| Compound | Space group | Case | Theory | Remark | Result |
|---|---|---|---|---|---|
| SiO₂ film on the Si(001) substrate in model 3 | - | O atom (bonded to 2 Si at 1.61 to 1.66 Å with an angle of 133°; 5.2 Å from the defect's centre; 1.6 Å into the amorphous SiO2 from the interface) at a regular Si-Si bond with added F (charge -1; 0.4 Å into the Si from the interface) in a stack | HSE06 ΔSCF | atoms' shifts narrowly missed their lab check; one small model of the interface; the passivant doesn't stay bonded at the defect; the named bond stays whole, and another breaks | core-level O 1s binding-energy shift (relative to the mean line inside the amorphous SiO2 without the defect) -1.43 eV |
| clean W(110) compared with amorphous SiO₂ with an OH density of 4.1 nm⁻² | - | initial uptake of (cyclopentadienyl)tris(dimethylamido)hafnium after the inhibitor hexafluoroacetylacetone (enol) (100 Pa; a layer with a one-molecule gap in each cell wherever it stays), precursor pressure of 10 Pa | transition-state theory on rev-vdW-DF2//r2SCAN+rVV10 (no better than guessing on published processes) | this method missed its lab check on sticking probabilities; first steps on ideal surfaces, not a film's selectivity; one patch of a glass that a learned potential made; the slab has a lower form; this approach missed its lab check on selectivity; uptake on W(110) may be too high | log10 of the uptake rate on W(110) over that on SiO2 (150 °C) 0.0; log10 of the uptake rate on W(110) over that on SiO2 (250 °C) 0.0; log10 of the uptake rate on W(110) over that on SiO2 (350 °C) -0.4 |
| gaseous Pd(acac)2⁻ | - | doublet, anion of: bis(acetylacetonato)palladium | ωB97X-D3(BJ) | - | zero-point energy 6.086 eV |
| monoclinic HfO₂(001)/amorphous SiO₂ stack | - | O atom (bonded to 1 Si at 1.71 Å and 2 Hf at 2.10 to 2.12 Å; 2.1 Å from the defect's centre; 0.5 Å into the monoclinic HfO2 from the interface) at an O vacancy (charge +2; 2.6 Å into the monoclinic HfO2 from the interface) in a stack | HSE06 ΔSCF | atoms' shifts narrowly missed their lab check; one small model of the interface | core-level O 1s binding-energy shift (relative to the same atom without the defect) 1.40 eV |
| hydroxylated α-Al2O3(0001), with 15.3 bridging OH per nm² | - | ordered monolayer of the silanetriol C12H25F3O3Si (O-H* + R-Si(OH)3 → O-Si(OH)2R* + H2O, R = 12,12,12-trifluorododecyl), 3.41 molecules per nm², 2 per cell | rev-vdW-DF2 | this kind of calculation missed its lab check; the silanes aren't cross-linked | monolayer thickness (from the uncoated surface's top atom to the molecules', not counting H) 12.7 Å |
| BaAl₂ | Fd-3m, #227 | at the r2SCAN equilibrium geometry | HSE06 hybrid DFT | - | product ρλ of resistivity and mean free path (constant mean free path) 15.0 ×10⁻¹⁶ Ω m² |
| amorphous indium gallium zinc oxide with an atomic ratio of In:Ga:Zn = 1:1:2 | - | O atom (bonded to 2 In and 1 Ga at 1.82 to 2.09 Å), defect-free quenched configuration #5 | r2SCAN with semicore states | such values missed their lab check; a learned potential made the glass | quadrupole coupling C_Q of ¹⁷O 5.40 MHz |
| pyrite CuTe₂ | - | at the r2SCAN equilibrium geometry | r2SCAN + SOC + Boltzmann transport with a constant relaxation time | the same calculation in r2SCAN missed its lab check on Hall coefficients for a constant mean free path | ordinary weak-field Hall coefficient at 295 K (negative if electron-like) 0.883 ×10⁻¹⁰ m³/C |
| gas-phase dissociative ionization e⁻ + RhCp(C4H6) → Rh(C4H6) + Cp⁺ + 2 e⁻ | - | ligand: butadiene | r2SCAN-D4//ωB97X-D3(BJ) | not checked against measurements | thermochemical threshold energy at 0 K 12.60 eV |
| O/TiN(111) (1 ML in bulk-continuation N sites, 1/3 of the O present as OH) | - | F atom (bonded to Mo; F-Mo 1.84 Å) of intact adsorbed MoF6, coverage = 1.08/nm2 | RPBE ΔSCF on r2SCAN+rVV10 geometries | its lab check passed, but had no case like this; an idealized termination; may be in another magnetic state; a bond of the surface opens | core-level F 1s binding energy (from the Fermi level, calibrated to one measured line) 684.23 eV |
| neutral Si–N hydrolysis of Si(NH₂)₂(OH)-NHSiH₃ (Si3N4 cluster model) in water | - | extra explicit H2O: 3, medium: pure water, mechanism: associative | DLPNO-CCSD(T)/CBS//B3LYP-D4 plus ωB97M-V/SMD solvation | this method missed its lab check | Gibbs energy of the reactant complex relative to the separated reactants (25 °C) 27.0 kJ/mol; Gibbs energy of the first transition state relative to the separated reactants (Si-O forms, 25 °C) 64.8 kJ/mol; Gibbs energy of the first intermediate relative to the separated reactants (adduct, 25 °C) 61.8 kJ/mol; Gibbs energy of the second intermediate relative to the separated reactants (adduct, 25 °C) -3.3 kJ/mol; Gibbs energy of the third transition state relative to the separated reactants (H transfer, 25 °C) 38.2 kJ/mol; Gibbs energy of the third intermediate relative to the separated reactants (adduct, 25 °C) 37.2 kJ/mol |
| reaction CO* → C* + O* on Rh(111) precovered with 4.0 CHC per nm² | - | A = 1.01 nm² | r2SCAN+rVV10//rev-vdW-DF2 | the same calculation in rev-vdW-DF2 missed its lab check on clean surfaces' barriers; the surface itself rearranges; the layer rearranges into a lower form than its reference; the barrier may be too high, as the path starts above the reactants' lowest state; the layer rearranges into a higher form than its reference, and a lower one may exist; the slab's lower magnetic state isn't used | reverse activation barrier from the separately adsorbed products 1.99 eV |
| wurtzite GaN with Sc on 25% of the cation sites | - | (0001) film at -3% biaxial strain, one quasi-random Ga36Sc12N48 cell | r2SCAN meta-GGA | not checked against measurements | static permittivity perpendicular to c (at fixed strain) 9.95; static permittivity along c (at fixed strain) 11.44 |
| Ce-substituted Pbca HfO₂ (antipolar orthorhombic), Ce/(all cations) = 12.5% | - | unstressed, disorder represented by a single Hf₂₈Ce₄O₆₄ quasirandom cell | DFT-LDA | - | shortest edge of the pseudocubic cell 5.011 Å; middle edge of the pseudocubic cell 5.057 Å; longest edge of the pseudocubic cell 5.212 Å |
| Mo at the (10-11)[1-210] symmetric tilt grain boundary in hcp Ru | - | substituting for Ru, 2.53 solute atoms per nm² | LAK + Landauer transport | the same calculation in r2SCAN missed its lab check on pure metals' clean boundaries; may not be converged | specific resistance added to the clean boundary's 0.063 fΩ m²; specific resistance 0.351 fΩ m²; mean electron reflection probability 36.4 %; Landauer conductance per area 1.037 ×10¹⁵ S/m² |
| exchange reaction MoCl₅(g) + BH₃(g) → MoHCl₄(g) + BH₂Cl(g) | - | - | ωB97M-V//ωB97X-D3(BJ) | not checked against measurements | reaction enthalpy at 298 K -53.0 kJ/mol; Gibbs energy of reaction at 100 °C and 1 bar -63.2 kJ/mol; Gibbs energy of reaction at 200 °C and 1 bar -65.5 kJ/mol; Gibbs energy of reaction at 300 °C and 1 bar -67.7 kJ/mol; Gibbs energy of reaction at 400 °C and 1 bar -69.9 kJ/mol |
| Ge(100)-(2×1), with one Cl on each dimer atom | - | etch step H(g) → H (on its neighbour Ge), with the surface's Ge-Ge parted (the first reaction of H• near the Ge-Ge back bond of (*Ge)2GeCl2; once the site has reacted with 1 Cl2), 1.28 nm² cell | transition-state theory on HSE06-D3(BJ)//r2SCAN+rVV10 | this method missed its lab check on barriers; a lower path may exist; another bond may react more easily; includes the strain of a crowded layer; semilocal DFT tends to lower or remove radicals' barriers; the saddle may be that of another motion | log10 of the rate of crossing the barrier in s⁻¹ (from the gas at 1 Torr, per free site, 25 °C) 4.6; log10 of the rate of crossing the barrier in s⁻¹ (from the gas at 1 Torr, per free site, 250 °C) 4.9; log10 of the rate of crossing the barrier in s⁻¹ (from the gas at 1 Torr, per free site, 600 °C) 5.1 |
| wurtzite GaN with Y on 16.7% of the cation sites | - | (0001) film at -2% biaxial strain, one quasi-random Ga40Y8N48 cell, single domain | r2SCAN+rVV10 | - | clamped-ion piezoelectric constant e33 -0.96 C/m²; internal-strain part of the piezoelectric constant e33 1.86 C/m²; clamped-ion elastic constant C33 414 GPa |
| Si0.5Ge0.5(100)-(2×1), with one H on each dimer atom | - | N atom (bonded to 3 C; one of 2 alike) of intact adsorbed 1,3-dimethylimidazol-2-ylidene, coverage 0.82 per nm² | r2SCAN ΔSCF on r2SCAN+rVV10 geometries | not checked against measurements; one random arrangement of the alloy; at best metastable, as a reacted form is lower; a bond of the surface opens | initial-state part of the N 1s shift (relative to N bonded to 3 C in gaseous IMe) 2.75 eV |
| monolayer WS₂ on monolayer MoS₂ at 0° twist with AbA CaC stacking | - | sites listed from the bottom up, capitals for anions, layers strained to match, external perpendicular electric field D/ε_0, positive pointing up, clamped ions | r2SCAN+rVV10 | not checked against measurements | theoretical band gap at -2 V/nm 1.376 eV; theoretical band gap at -1 V/nm 1.324 eV; theoretical band gap at -0.4 V/nm 1.288 eV; theoretical band gap at 0 V/nm 1.263 eV; theoretical band gap at 0.4 V/nm 1.236 eV; theoretical band gap at 1 V/nm 1.194 eV |
| wurtzite GaN containing 16.7 at.% gadolinium relative to total cations | - | single-domain (0001) epitaxial film, -3% biaxial strain, alloy modeled by one Ga₄₀Gd₈N₄₈ SQS | DFT (PBEsol) | not checked against measurements | piezoelectric constant e33 0.51 C/m²; piezoelectric constant e31 -0.67 C/m²; piezoelectric constant e15 -0.54 C/m²; piezoelectric constant e31,f of a clamped film -0.86 C/m² |
| LuRuB₂ | Pnma, #62 | crystal structure from r2SCAN, cell edges b, a, c in order of increasing length | PBEsol + Boltzmann transport with a constant mean free path | not checked against measurements | transverse orbital magnetoresistance Δρ/ρ (averaged over three axes, with field times mean free path at 100 T nm) 2.4 %; transverse orbital magnetoresistance Δρ/ρ (averaged over three axes, with field times mean free path at 1000 T nm) 62 %; longitudinal orbital magnetoresistance Δρ/ρ (averaged over three axes, with field times mean free path at 100 T nm) 1.2 %; longitudinal orbital magnetoresistance Δρ/ρ (averaged over three axes, with field times mean free path at 1000 T nm) 20 % |
| an isolated pair of neutral Kr and Zr atoms | - | lowest electronic state found | scalar-relativistic r2SCAN | - | highest occupied orbital energy (0.7 Å apart) -3.54 eV; highest occupied orbital energy (0.8 Å apart) -3.49 eV; highest occupied orbital energy (0.9 Å apart) -3.49 eV; highest occupied orbital energy (1 Å apart) -3.49 eV; highest occupied orbital energy (1.1 Å apart) -3.56 eV; highest occupied orbital energy (1.2 Å apart) -3.40 eV |
| InGaZnO4 | P2/m | In on Zn's site, Ga and Zn ordered in rows, charge +1, atom: O with 4 In at 2.06 to 2.19 Å, 2.1 Å from the defect | r2SCAN ΔSCF | such values missed their lab check | core-level O 1s binding-energy shift (relative to the same site in the perfect crystal) 0.68 eV; core-level O 1s binding-energy shift (relative to the mean over O's sites in the perfect crystal) 0.44 eV; initial-state part of the O 1s shift (relative to the same site in the perfect crystal) 0.68 eV; final-state (screening) part of the O 1s shift (relative to the same site in the perfect crystal) 0.00 eV |